First-principles data

## the transition state of the gas-phase oxidative addition Rh(hfac)(CO) + CH3CH2I → Rh(C2H5)(hfac)I(CO), singlet path; hfac: hexafluoroacetylacetonate
ωB97X-D3(BJ) results
interatomic distance R(C-I) of the cleaving bond: 2.43 Å
Mayer bond order of the scissile carbon–iodine bond: 0.63
r(Rh–C) for the bond being formed: 2.44 Å
Mayer bond order of the forming Rh-C bond: 0.38
r(Rh–I) for the bond being formed: 2.57 Å
Mayer bond order of the forming Rh-I bond: 0.78